DFT results

| Compound | Space group | Functional | Volume [Å³/atom] |
|---|---|---|---|
| Y2AsO2 | I4/mmm | HSE06 | 18.1 |
| tetragonal ZrTe<sub>4</sub> | P4/mcc, No. 124 | r2SCAN | 32.6 |